Calculated properties

V2H (C222, No. 21), with the lattice vectors of Ta2H by DFT-PBEsol -> ρ(300 K) 63.1 μΩ cm
ZnAgCu (P3m1, No. 156) by DFT-r2SCAN (remark: doubtful) -> ρ(300 K) 4.9 μΩ cm